Simulation summary

Crystal & Space group & Functional & Calculated band-gap energy [eV] \\
\hline
monoclinic strontium phosphide (Sr3P14) & P21/c & HSE06 hybrid DFT & 2.54 \\
Zn2MnBr8 & C2/m & r2SCAN+U+rVV10 & 0.18 \\
tetragonal K2CdZr(C2O4)4·8H2O & I-4 & r2SCAN+rVV10 & 3.43 \\
orthorhombic NaHgAsO4 & Cmcm & HSE06 hybrid DFT & 2.95 \\
YAgTe2O8 & I-4 & HSE06 hybrid DFT & 2.10 \\
monoclinic cesium yttrium actinium oxide (Cs3YAc2O6) & C2/m & HSE06 hybrid DFT & 3.82 \\
orthorhombic lanthanum cobalt phosphide (LaCo3P2) & Pmmn & r2SCAN meta-GGA & 0.00 \\
rhombohedral ScSb3Te6 & R-3m & HSE06 hybrid DFT & 0.98 \\